Q: What does HSE06+D3(BJ) give for a 2D sheet of SnAu<sub>2</sub>F<sub>8</sub> in P-1, no. 2 (2-layer slab)?
A: The ionization potential (IP) is 10.2 eV.

Q: What does rev-vdW-DF2 give for ZrVAt<sub>6</sub> in P-31m, no. 162 (remark: doubtful: the moment doesn't fit the electron count, so bands are partly filled on this k-mesh)?
A: The calculated HOMO-LUMO energy gap ΔE<sub>HL</sub> is 0.000 eV.

Task: estimate the r2SCAN meta-GGA result for TaNb<sub>2</sub>Si<sub>4</sub>Ge<sub>2</sub> in P1, no. 1.
Answer: formation energy -0.4 eV per atom

Task: estimate the r2SCAN meta-GGA result for the (110) surface of Sc3GaO in Cmcm (12.7 Å film).
Answer: average nearest-neighbor distance 2.309 Å, slab thickness d between the centres of the outermost atoms 11.80 Å and shortest interatomic contact 2.082 Å

Q: What does BEEF-vdW give for the neutral O vacancy (V<sub>O</sub>) (site 4 of 8) in ordered Mg<sub>0.125</sub>Zn<sub>0.875</sub>O in R3m, no. 160 (periodic cell with 48 atoms) (remark: doubtful: the result may owe much to the strain of another method's geometry)?
A: The calculated largest energy gap near the Fermi level is 0.959 eV and the calculated HOMO-LUMO energy gap ΔE<sub>HL</sub> is 0.959 eV.

Q: What does HSE12s give for a (110) film of ZrTaRu (about 11 Å thick)?
A: The DOS within ~0.2 eV of E<sub>F</sub> is 0.651 states/eV per atom.

Q: What does r2SCAN meta-GGA give for a neutral Ni vacancy (8-fold site) in LaPdNi4 in Cmmm (36-atom cell)?
A: The DOS within ~0.4 eV of E<sub>F</sub> is 0.906 states/eV per atom, the spin polarisation in the vicinity of the Fermi level is -56.67 %, the cell spin magnetic moment is 9.948 Bohr magnetons and the maximum atom-resolved spin moment is 0.603 Bohr magnetons.

Q: What does r2SCAN meta-GGA give for the (11-20) surface of Y<sub>4</sub>N<sub>3</sub> in R-3m, no. 166 (film 3.5 angstroms in thickness)?
A: The surface energy σ is 1.2 J/m2.